DFT results

Crystal; System; Theory; Remark; Mean static electronic polarizability [Å³]
gaseous SnMe2(NMe2); name: (dimethylamido)dimethyltin; ωB97M-V without VV10//ωB97X-D3(BJ); not checked against measurements; 17.0
gaseous RuH(PF3)4; name: hydridotetrakis(trifluorophosphine)ruthenium; ωB97M-V without VV10//ωB97X-D3(BJ); not checked against measurements; 19.5